{"compound": "Ga2Al2HgSb4Te", "space_group": "No. 6", "method": "PBEsol", "remark": "doubtful: the gap is so narrow that the bands may be inverted", "reciprocal of the direction-averaged inverse hole effective mass [mₑ]": 0.075}
{"compound": "Mn2RbCsBr6", "space_group": "No. 187", "method": "PBEsol", "remark": "not the ground state; doubtful", "reciprocal of the direction-averaged inverse hole effective mass [mₑ]": 1.067}
{"compound": "PbBa2F6", "space_group": "No. 71", "method": "r2SCAN", "reciprocal of the direction-averaged inverse hole effective mass [mₑ]": 3.058}
{"compound": "Cd2Si2Sb3As", "space_group": "No. 5", "method": "GLLB-SC", "reciprocal of the direction-averaged inverse hole effective mass [mₑ]": 0.090}